BEEF-vdW run on (100)-oriented Cu1 Eu1 O1 Se1 surface [No. 129], 3.9-Å-thick slab finished: work function = 5.39 eV
DFT (r2SCAN) run on Bi3 S2 Sb3 Se4 Te3 [No. 1] finished: computed band gap = 0.91 eV
DFT-PBEsol run on karrooite (magnesium dititanate) [No. 63], copper substitutional on titanium (CuTi), 8.33% Cu doping finished: net spin moment of the cell = 1 μB, largest spin moment on one atom = 0.404 μB
hybrid DFT (HSE06) run on Mg2La3Ga9 [C2/m], neutral Ga vacancy (12-fold site), 28-atom cell, from the pure elements (remark: doubtful: it includes the strain energy of another functional's geometry) finished: formation energy = 1.41 eV